Relaxed structures from a DFT study of interstitial O at the perfect basal screw dislocation in GaN (P63mc)

They can include metastable forms and reference structures, such as a clean host or a free molecule. Learned potentials proposed many of the starting structures, and made any amorphous part.

The host after the guest has left (288 Ga and 288 N atoms), relaxed in r2SCAN:
576
Lattice="16.6421 -15.5336 1.5917 16.5744 15.5336 -1.592 0 0 12.7345" pbc="T T T"
N 23.269 7.424 -0.631
Ga 10.361 8.078 -0.649
Ga 23.293 5.461 -0.491
N 12.202 7.448 -0.486
Ga 21.434 8.084 -0.477
N 21.434 10.039 -0.477
Ga 12.207 10.66 -0.522
Ga 12.217 5.497 -0.417
N 17.733 7.453 -0.389
Ga 15.894 8.087 -0.396
N 15.896 10.037 -0.415
Ga 17.735 10.676 -0.397
N 15.904 4.86 -0.298
N 21.451 4.855 -0.336
Ga 17.739 5.502 -0.294
N 17.731 12.627 -0.333
Ga 15.891 13.26 -0.325
N 12.2 2.259 -0.173
N 17.725 2.268 -0.096
N 23.381 2.26 -0.148
Ga 15.894 2.911 -0.123
Ga 21.49 2.904 -0.125
Ga 17.758 0.321 0.138
Ga 29.817 2.903 0.118
N 15.927 -0.322 0.154
N 21.472 -0.317 0.225
Ga 12.235 0.314 0.193
N 3.862 2.27 0.197
N 17.766 -2.906 0.33
Ga 15.927 -2.271 0.309
Ga 23.308 0.324 0.322
N 12.241 -2.922 0.402
Ga 21.462 -2.272 0.413
N 10.424 -0.329 0.388
Ga 12.24 -4.869 0.502
Ga 10.409 -2.273 0.546
Ga 23.302 -4.87 0.626
N 23.293 -2.919 0.582
Ga 7.608 2.897 0.554
N 7.612 4.847 0.601
N 10.402 -5.507 0.676
Ga 26.04 5.483 0.686
N 27.006 -5.503 0.894
Ga 27.012 -2.308 0.935
N 9.427 7.439 0.931
Ga 24.197 8.084 0.93
Ga 6.698 -4.851 0.963
N 6.687 -2.897 0.977
N 27.033 -0.352 0.954
Ga 9.441 5.486 0.956
N 28.848 -2.925 1.144
N 24.228 4.829 1.122
N 20.494 7.455 1.125
Ga 13.129 8.085 1.113
N 13.13 10.034 1.081
Ga 20.5 10.678 1.125
Ga 4.851 -2.273 1.178
N 9.389 2.244 1.246
N 13.144 4.857 1.2
Ga 20.495 5.505 1.238
N 14.969 7.451 1.195
Ga 18.655 8.092 1.195
N 18.659 10.042 1.188
Ga 14.968 10.673 1.175
N 14.962 12.624 1.248
Ga 6.643 0.345 1.315
Ga 28.849 0.296 1.302
N 18.658 4.865 1.306
Ga 14.979 5.5 1.277
Ga 18.654 13.265 1.267
N 4.835 -0.322 1.383
N 32.532 -0.324 1.418
Ga 13.133 2.909 1.408
Ga 1.145 0.323 1.46
N 14.965 2.267 1.481
N 20.471 2.266 1.46
Ga 18.645 2.914 1.472
Ga 24.151 2.882 1.54
N 15.052 -13.277 1.686
Ga 18.682 -12.617 1.736
Ga 14.996 0.318 1.727
N 28.895 2.24 1.692
Ga 27.16 2.994 1.667
N 13.171 -0.327 1.8
N 18.688 -0.32 1.751
Ga 20.522 0.326 1.778
Ga 4.794 2.92 1.829
N 18.699 -10.667 1.901
Ga 15.027 -10.031 1.91
N 15.005 -2.912 1.916
Ga 18.691 -2.27 1.914
N 13.198 -10.686 1.985
Ga 20.535 -10.028 1.988
N 15.011 -8.082 1.992
Ga 18.695 -7.442 2.003
N 18.696 -5.492 1.999
Ga 15.007 -4.861 1.999
N 20.53 -2.909 2.004
Ga 13.167 -2.276 1.966
N 24.203 -0.367 2.011
Ga 9.441 0.316 1.969
N 6.589 2.237 2.018
N 20.533 -8.08 2.085
Ga 13.169 -7.45 2.063
N 13.17 -5.503 2.085
Ga 20.537 -4.86 2.064
N 24.234 -5.5 2.246
N 9.459 -2.912 2.18
Ga 24.206 -2.299 2.197
N 27.035 4.853 2.221
Ga 6.662 5.483 2.182
N 9.459 -8.101 2.266
Ga 24.232 -7.456 2.285
Ga 9.47 -4.862 2.28
N 7.631 -5.495 2.534
Ga 26.072 -4.859 2.47
N 26.058 -2.901 2.509
Ga 26.019 0.196 2.501
N 23.25 7.463 2.545
Ga 10.36 8.083 2.535
Ga 7.637 -2.261 2.557
N 25.776 2.11 2.579
N 10.387 4.847 2.589
Ga 23.235 5.521 2.683
N 12.2 7.45 2.698
Ga 21.414 8.099 2.703
N 21.427 10.049 2.706
Ga 12.198 10.675 2.662
N 3.917 -2.904 2.768
Ga 29.765 -2.273 2.769
N 7.682 -0.315 2.76
Ga 10.377 2.904 2.835
N 21.397 4.879 2.842
Ga 12.217 5.499 2.766
N 17.731 7.456 2.794
Ga 15.891 8.091 2.787
N 15.893 10.041 2.767
Ga 17.732 10.679 2.785
N 17.727 12.63 2.849
N 29.76 -0.32 2.905
N 15.899 4.862 2.885
Ga 17.733 5.506 2.889
Ga 15.887 13.266 2.855
N 2.074 -0.319 3.027
Ga 3.899 0.335 3.022
Ga 31.591 0.319 3.02
N 23.055 2.245 3.043
N 12.202 2.259 3.01
N 17.718 2.272 3.087
Ga 15.886 2.912 3.06
Ga 21.301 2.931 3.064
N 17.762 -13.264 3.307
Ga 15.934 -12.622 3.31
N 15.923 -0.32 3.336
Ga 17.754 0.323 3.318
N 21.422 -0.333 3.423
Ga 12.236 0.314 3.376
N 3.86 2.27 3.381
Ga 29.74 2.924 3.357
N 15.943 -10.672 3.491
Ga 17.778 -10.028 3.5
N 17.765 -2.907 3.513
Ga 15.927 -2.27 3.492
Ga 23.241 0.333 3.519
N 21.463 -10.663 3.582
Ga 12.281 -10.013 3.61
N 17.772 -8.079 3.588
Ga 15.933 -7.443 3.584
N 15.932 -5.494 3.592
Ga 17.771 -4.857 3.583
N 12.242 -2.922 3.584
Ga 21.446 -2.276 3.605
N 10.425 -0.328 3.57
N 12.245 -8.073 3.669
Ga 21.462 -7.45 3.691
N 21.462 -5.498 3.672
Ga 12.24 -4.869 3.683
Ga 10.409 -2.272 3.729
Ga 7.609 2.898 3.737
Ga 10.395 -7.46 3.844
Ga 23.3 -4.861 3.822
N 23.284 -2.911 3.793
N 7.612 4.847 3.784
N 23.3 -8.096 3.856
N 10.401 -5.507 3.859
Ga 26.016 5.461 3.871
N 25.709 2.313 4.05
N 27.003 -5.498 4.078
Ga 6.695 -4.851 4.146
Ga 26.996 -2.251 4.143
Ga 9.442 5.486 4.139
N 9.428 7.438 4.113
Ga 24.193 8.088 4.114
N 6.687 -2.896 4.159
N 26.982 -0.3 4.17
N 28.831 -2.909 4.33
N 24.158 4.902 4.27
N 20.489 7.469 4.315
Ga 13.129 8.089 4.295
N 13.129 10.039 4.26
Ga 20.496 10.684 4.31
Ga 4.85 -2.273 4.359
N 9.391 2.244 4.429
N 13.144 4.856 4.383
Ga 20.479 5.523 4.433
N 14.968 7.453 4.379
Ga 18.649 8.098 4.381
N 18.656 10.047 4.371
Ga 14.967 10.678 4.357
N 14.962 12.628 4.429
Ga 18.653 13.267 4.448
Ga 6.644 0.345 4.498
Ga 28.793 0.334 4.499
Ga 23.998 2.956 4.546
N 18.646 4.871 4.495
Ga 14.977 5.502 4.461
N 4.836 -0.322 4.565
N 32.526 -0.318 4.593
Ga 1.14 0.325 4.64
Ga 13.132 2.909 4.593
N 14.964 2.268 4.668
N 20.412 2.273 4.688
Ga 18.604 2.921 4.679
N 14.993 -13.265 4.882
Ga 18.681 -12.616 4.92
N 18.666 -0.322 4.941
Ga 14.995 0.318 4.911
N 28.766 2.286 4.92
N 13.17 -0.327 4.983
Ga 20.491 0.33 4.968
Ga 4.795 2.921 5.011
N 18.699 -10.665 5.085
Ga 15.025 -10.029 5.099
N 15.006 -2.909 5.099
Ga 13.166 -2.276 5.149
Ga 18.682 -2.271 5.101
N 13.189 -10.667 5.177
Ga 20.535 -10.026 5.172
N 15.011 -8.079 5.176
Ga 18.693 -7.442 5.187
N 18.692 -5.493 5.183
Ga 15.009 -4.857 5.183
Ga 20.533 -4.861 5.25
N 20.519 -2.911 5.196
N 24.224 -0.303 5.199
Ga 9.442 0.316 5.153
N 6.59 2.238 5.2
N 20.532 -8.078 5.269
Ga 13.174 -7.435 5.253
N 13.171 -5.492 5.27
Ga 26.978 3.024 5.259
N 9.451 -8.105 5.444
N 24.237 -5.5 5.431
N 9.459 -2.909 5.362
Ga 24.23 -2.249 5.387
N 27.005 4.94 5.438
Ga 6.663 5.483 5.364
Ga 24.233 -7.455 5.469
Ga 9.468 -4.859 5.462
N 7.629 -5.49 5.718
Ga 26.072 -4.85 5.653
N 26.057 -2.896 5.7
Ga 7.637 -2.259 5.74
Ga 25.991 0.451 5.735
N 23.251 7.477 5.739
Ga 10.362 8.081 5.716
N 10.388 4.846 5.773
Ga 12.2 10.677 5.842
Ga 29.764 -2.261 5.946
N 7.683 -0.314 5.943
Ga 12.218 5.498 5.95
Ga 23.239 5.537 5.871
N 12.202 7.448 5.88
Ga 21.415 8.108 5.891
N 15.895 10.041 5.947
N 21.426 10.056 5.889
N 3.917 -2.899 5.951
Ga 10.377 2.904 6.019
N 21.405 4.884 6.027
N 17.731 7.459 5.982
Ga 15.891 8.091 5.971
Ga 17.733 10.68 5.969
N 17.731 12.63 6.031
Ga 15.892 13.266 6.034
N 29.759 -0.309 6.073
N 15.897 4.863 6.071
Ga 17.73 5.51 6.081
N 2.075 -0.317 6.205
Ga 3.9 0.335 6.202
Ga 31.59 0.322 6.197
N 12.203 2.259 6.196
N 23.117 2.259 6.169
Ga 21.333 2.934 6.246
N 17.702 2.272 6.293
Ga 15.876 2.913 6.254
N 17.754 -13.262 6.486
Ga 15.925 -12.619 6.489
N 15.916 -0.321 6.524
Ga 17.743 0.323 6.51
Ga 29.74 2.919 6.528
N 21.422 -0.325 6.604
Ga 12.236 0.313 6.561
N 3.861 2.271 6.561
N 15.942 -10.67 6.675
Ga 17.777 -10.027 6.684
N 17.761 -2.907 6.7
Ga 15.923 -2.27 6.678
Ga 23.236 0.339 6.694
N 21.463 -10.662 6.764
Ga 12.264 -10.001 6.797
N 17.771 -8.078 6.772
Ga 15.932 -7.442 6.769
N 15.93 -5.493 6.777
Ga 17.769 -4.857 6.768
N 12.241 -2.92 6.769
Ga 21.448 -2.274 6.785
N 10.425 -0.328 6.755
N 25.967 2.312 6.822
N 12.244 -8.06 6.851
Ga 21.463 -7.448 6.875
N 21.464 -5.495 6.856
Ga 12.239 -4.867 6.869
Ga 10.409 -2.272 6.913
Ga 7.61 2.897 6.92
N 23.3 -8.097 7.039
Ga 10.391 -7.457 7.021
N 10.399 -5.502 7.041
Ga 23.302 -4.853 6.999
N 23.288 -2.899 6.968
N 7.613 4.846 6.966
Ga 26.035 5.52 7.069
N 27.007 -5.501 7.256
Ga 6.695 -4.846 7.33
N 6.686 -2.892 7.343
Ga 27.001 -2.234 7.316
Ga 9.442 5.485 7.321
N 9.428 7.438 7.295
Ga 24.193 8.103 7.306
N 27.004 -0.285 7.372
N 24.206 4.883 7.439
N 13.135 10.032 7.438
N 28.836 -2.907 7.51
Ga 4.85 -2.272 7.544
N 20.493 7.467 7.501
Ga 13.131 8.084 7.476
Ga 14.973 10.672 7.539
Ga 20.499 10.683 7.497
N 9.391 2.244 7.613
Ga 24.213 2.928 7.566
N 13.145 4.856 7.569
Ga 14.979 5.501 7.649
Ga 20.49 5.52 7.621
N 14.971 7.451 7.564
Ga 18.654 8.096 7.567
N 18.658 10.046 7.555
N 14.976 12.62 7.61
Ga 18.655 13.266 7.632
N 4.835 -0.321 7.748
Ga 6.644 0.345 7.681
Ga 28.82 0.324 7.685
N 18.656 4.87 7.68
N 32.535 -0.318 7.767
Ga 1.147 0.326 7.819
Ga 13.131 2.909 7.781
N 14.964 2.269 7.862
N 20.444 2.273 7.868
Ga 18.627 2.92 7.864
N 14.994 -13.264 8.059
Ga 18.682 -12.615 8.098
N 18.671 -0.321 8.125
Ga 14.993 0.319 8.1
N 28.815 2.266 8.108
N 13.169 -0.326 8.17
Ga 20.496 0.33 8.154
Ga 4.796 2.921 8.193
N 18.7 -10.665 8.268
Ga 15.019 -10.029 8.282
N 15.004 -2.91 8.286
Ga 13.165 -2.276 8.335
Ga 18.684 -2.271 8.284
Ga 9.442 0.315 8.337
N 13.185 -10.669 8.355
Ga 20.535 -10.026 8.355
N 15.008 -8.079 8.361
Ga 13.169 -7.438 8.44
Ga 18.694 -7.441 8.371
N 18.694 -5.492 8.367
Ga 15.007 -4.858 8.369
Ga 20.534 -4.86 8.433
N 20.522 -2.908 8.379
N 24.26 -0.309 8.372
N 6.59 2.237 8.383
Ga 27.002 2.935 8.365
N 20.533 -8.077 8.452
N 13.169 -5.493 8.457
N 9.46 -2.909 8.547
Ga 6.662 5.481 8.547
N 9.452 -8.068 8.641
Ga 24.232 -7.456 8.65
N 24.236 -5.501 8.61
Ga 9.469 -4.86 8.648
Ga 24.237 -2.26 8.561
N 27.004 4.871 8.601
Ga 26.074 -4.861 8.827
N 7.628 -5.48 8.905
N 26.065 -2.91 8.872
Ga 7.636 -2.26 8.925
N 23.262 7.451 8.921
Ga 10.362 8.077 8.898
Ga 26.05 0.333 8.987
N 10.387 4.846 8.956
Ga 23.27 5.499 9.045
Ga 12.213 10.655 9.025
N 3.919 -2.9 9.136
Ga 29.78 -2.276 9.123
N 7.681 -0.315 9.128
Ga 12.217 5.497 9.133
N 12.203 7.448 9.063
Ga 21.427 8.095 9.077
N 15.897 10.037 9.133
N 21.43 10.047 9.074
N 29.798 -0.328 9.249
Ga 10.375 2.904 9.203
N 21.431 4.874 9.206
N 17.736 7.454 9.167
Ga 15.895 8.087 9.156
Ga 17.736 10.677 9.155
N 17.735 12.627 9.216
Ga 15.896 13.26 9.22
N 23.21 2.253 9.286
N 15.906 4.861 9.257
Ga 17.742 5.504 9.267
N 2.075 -0.318 9.388
Ga 3.901 0.335 9.386
Ga 31.617 0.32 9.375
N 12.199 2.259 9.38
Ga 15.894 2.911 9.44
Ga 21.411 2.924 9.403
N 17.73 2.273 9.482
N 17.762 -13.262 9.665
Ga 15.933 -12.618 9.663
N 15.923 -0.32 9.709
Ga 12.235 0.314 9.745
Ga 17.753 0.324 9.696
N 3.864 2.27 9.744
Ga 29.77 2.912 9.696
N 21.446 -0.325 9.78
Ga 23.26 0.343 9.849
N 15.942 -10.67 9.856
N 21.464 -10.663 9.947
Ga 17.776 -10.027 9.866
N 17.764 -2.906 9.885
Ga 15.925 -2.27 9.863
N 10.424 -0.329 9.94
N 26.012 2.232 9.92
Ga 12.258 -10.026 9.978
N 12.24 -8.078 10.036
N 17.771 -8.078 9.956
Ga 15.931 -7.443 9.953
N 15.931 -5.494 9.961
N 21.466 -5.495 10.039
Ga 17.77 -4.856 9.952
N 12.241 -2.921 9.954
Ga 21.455 -2.275 9.966
Ga 21.463 -7.448 10.058
Ga 12.24 -4.868 10.057
N 23.295 -2.901 10.145
Ga 10.408 -2.273 10.098
Ga 7.607 2.897 10.104
N 23.3 -8.099 10.221
Ga 10.396 -7.453 10.217
N 10.401 -5.5 10.23
Ga 23.305 -4.859 10.18
N 7.612 4.847 10.151
Ga 26.063 5.461 10.247
N 27.01 -5.505 10.438
Ga 6.696 -4.848 10.518
N 6.686 -2.894 10.529
Ga 27.031 -2.312 10.486
N 27.085 -0.38 10.522
Ga 9.441 5.485 10.506
N 9.429 7.438 10.48
Ga 24.203 8.075 10.489
N 24.229 4.849 10.625
N 13.136 10.028 10.63
N 28.864 -2.935 10.692
Ga 4.849 -2.272 10.73
Ga 24.274 2.899 10.728
N 14.971 7.449 10.747
N 20.501 7.453 10.684
Ga 13.132 8.08 10.663
N 18.661 10.041 10.74
Ga 14.975 10.668 10.725
Ga 20.502 10.677 10.681
N 9.389 2.244 10.797
N 13.145 4.856 10.751
Ga 14.979 5.499 10.83
Ga 20.516 5.502 10.804
Ga 18.661 8.09 10.751
N 14.978 12.616 10.797
Ga 18.655 13.264 10.819
N 4.833 -0.321 10.934
Ga 6.642 0.345 10.866
Ga 28.883 0.301 10.854
N 18.677 4.863 10.865
N 32.541 -0.324 10.956
Ga 1.153 0.323 11.005
N 14.963 2.267 11.038
Ga 13.132 2.909 10.961
Ga 18.679 2.913 11.048
N 20.526 2.273 11.052
N 15.025 -13.268 11.237
Ga 18.686 -12.616 11.28
N 18.692 -0.317 11.307
Ga 14.995 0.318 11.282
Ga 20.524 0.328 11.337
N 28.883 2.235 11.262
N 18.701 -10.666 11.45
N 13.171 -0.326 11.353
Ga 4.793 2.92 11.379
N 13.188 -10.677 11.537
Ga 15.02 -10.031 11.465
Ga 20.536 -10.027 11.537
N 15.009 -8.082 11.545
N 18.696 -5.492 11.55
N 15.004 -2.913 11.469
Ga 13.166 -2.275 11.518
Ga 18.691 -2.269 11.466
N 24.291 -0.313 11.54
Ga 9.441 0.316 11.521
N 20.533 -8.079 11.635
Ga 13.166 -7.455 11.625
Ga 18.695 -7.442 11.554
N 13.169 -5.505 11.641
Ga 15.006 -4.862 11.552
Ga 20.536 -4.859 11.616
N 20.528 -2.906 11.559
N 6.588 2.238 11.568
Ga 27.019 2.746 11.598
N 9.458 -2.911 11.732
Ga 24.243 -2.277 11.74
Ga 6.662 5.481 11.732
N 9.464 -8.11 11.825
Ga 24.232 -7.462 11.832
N 24.237 -5.509 11.791
Ga 9.468 -4.861 11.833
N 26.993 4.778 11.793
Ga 26.074 -4.876 12.014
N 7.631 -5.5 12.088
N 26.069 -2.924 12.05
Ga 7.636 -2.259 12.109
Ga 26.118 0.257 12.055
N 10.386 4.847 12.141
N 3.919 -2.905 12.321
Ga 29.782 -2.289 12.313
N 7.681 -0.314 12.312
N 29.797 -0.342 12.45
Ga 10.375 2.904 12.386
N 2.074 -0.319 12.578
Ga 3.899 0.335 12.573
Ga 31.621 0.31 12.565
N 17.775 -13.266 12.849
Ga 15.951 -12.622 12.843
N 15.947 -10.673 13.037
Ga 17.78 -10.028 13.049
N 21.463 -10.663 13.131
N 17.773 -8.079 13.139
Ga 15.934 -7.444 13.135
N 15.933 -5.495 13.144
Ga 17.772 -4.856 13.134
Ga 12.244 -10.064 13.162
N 12.235 -8.105 13.223
Ga 21.462 -7.452 13.242
N 21.463 -5.501 13.221
N 23.3 -8.098 13.407
Ga 10.398 -7.46 13.394
